r²SCAN+rVV10 + harmonic transition-state theory on rescaled rev-vdW-DF2 geometries and vibrations gives out-diffusion of B toward the Mo/Si-terminated t-MoSi2(110) surface (1.9 B atoms/nm², from its most stable site 2.15 to 4.3 Å deep to that up to 2.15 Å deep) (remark: not checked against measurements; a lower minimum on the inner side makes the barrier from there higher; the saddle leads to a state with a displaced host atom) a lg(k/s⁻¹) at 200 °C of -0.5, a lg(k/s⁻¹) at 300 °C of 1.9 and a lg(k/s⁻¹) at 400 °C of 3.6. rev-vdW-DF2 + harmonic transition-state theory gives inward hopping of H at the Rh (100) facet (the most weakly bound atom of an adsorbed layer of 15.5 H atoms/nm² (9 per cell), with the others left on the surface, from its most stable site up to 2.15 Å deep to that 2.15 to 4.3 Å deep, no tunneling) (remark: not checked against measurements) a lg(k/s⁻¹) at 200 °C of 7.9, a lg(k/s⁻¹) at 300 °C of 8.7 and a lg(k/s⁻¹) at 400 °C of 9.3.